Simulation summary

Experimentally, MgSe (zinc blende, F-43m) has a band gap of 4.05 eV (300 K). Calculations on NaCl-type MgSe with GW (G₀W₀@PBE) yield a theoretical lowest direct band-gap energy E_dir of 3.881 eV.
Calculations on Al3PAs2 (space group P3m1) (+2% biaxial strain in the (10-10) plane) with r2SCAN yield a hole effective mass (harmonic mean over directions) of 0.296 mₑ.
Calculations on tetragonal ZrS (space group P4/nmm) with PBEsol yield a near-Fermi-level density of states (DOS, window half-width ≈ 0.2 eV) of 0.589 states/eV per atom, an average Fermi velocity of 5.719 10⁵ m/s, a Drude plasma energy ħω_p averaged over directions of 6.394 eV, an intraband plasma energy for polarisation parallel to the basal plane of 7.438 eV, a Drude plasma energy ħω_p along the c axis of 3.462 eV and a direction-averaged resistivity scaling figure of merit (ρ0λ) of 8.395 10⁻¹⁶ Ω m².
With GW (G₀W₀@PBE), we obtain for Si2N2O (space group Cmc21) a theoretical lowest direct band-gap energy E_dir of 7.072 eV.